ordered Mg3Sb1.5As0.5 (Cm) by PET-MAD-S 1.6 (machine-learned potential) => volume 24.9 Å³/atom